First-principles data

At the r2SCAN level, nitrogen on the carbon site (next to 6 Ti) in trigonal Ti3TaC2As2 [P3m1, no. 156] (1 in 8) shows a near-Fermi-level density of states (DOS, window half-width ≈ 0.4 eV) of 0.409 states/eV per atom. According to PBEsol, molybdenum on the gold site in fluorite-type AuIn2 (1 in 8) has a near-Fermi-level density of states (DOS, window half-width ≈ 0.4 eV) of 0.402 states/eV per atom. At the OFR2 level, a neutral bismuth interstitial in cubic Cu6BiO8 [Fm-3m, no. 225] (30-atom cell) shows a near-Fermi-level density of states (DOS, window half-width ≈ 0.4 eV) of 0.666 states/eV per atom. At the r²SCAN+SOC level, a neutral Rh-on-Pt antisite in Rh3Pt [P63/mmc] (24-atom cell) shows a near-Fermi-level density of states (DOS, window half-width ≈ 0.4 eV) of 1.708 states/eV per atom. At the HSE06 level, tetragonal Ti2RuZn [P4/mmm, no. 123] shows a near-Fermi-level density of states (DOS, window half-width ≈ 0.4 eV) of 0.315 states/eV per atom. According to LDA, tetragonal MgRhCo2C [P4/mmm, no. 123] has a near-Fermi-level density of states (DOS, window half-width ≈ 0.4 eV) of 0.956 states/eV per atom, a spin polarization near the Fermi level of -16.26 % and a maximum site-projected spin moment of 0.227 μB. At the HSE06 level, Si substituting for Sb in Mg2RhNiSb2 [C2/c] (1 in 8) shows a near-Fermi-level density of states (DOS, window half-width ≈ 0.4 eV) of 0.361 states/eV per atom. According to r2SCAN, a neutral Ta vacancy (8-fold site) in Ta3WRu2 [P4/mmm] (24-atom cell) has a near-Fermi-level density of states (DOS, window half-width ≈ 0.4 eV) of 0.420 states/eV per atom. According to r2SCAN, monoclinic SrPtAlGaSi [C2, no. 5] has a near-Fermi-level density of states (DOS, window half-width ≈ 0.4 eV) of 0.350 states/eV per atom and a ΔH_mix relative to SrPtAl2Si (I4mm) and SrPtGa2Si (I4mm) of 7.733 meV atom⁻¹. According to HSEsol, a neutral germanium-site vacancy in rhombohedral Fe4CoGe2 [R-3m, no. 166] (28-atom cell) has a near-Fermi-level density of states (DOS, window half-width ≈ 0.4 eV) of 0.310 states/eV per atom, a spin polarization near the Fermi level of -27.33 % and a maximum site-projected spin moment of 3.149 μB. At the r2SCAN level, a neutral Co-on-Y antisite (17-fold site) in Y3Co2Al9 [C2/m] (28-atom cell) shows a near-Fermi-level density of states (DOS, window half-width ≈ 0.4 eV) of 0.531 states/eV per atom. At the rev-vdW-DF2 level, sulfur on the selenium site (next to 4 Sr and 2 Y) in tetragonal Sr4YSe5 [I4/m, no. 87] (1 in 15) shows a near-Fermi-level density of states (DOS, window half-width ≈ 0.4 eV) of 0.270 states/eV per atom.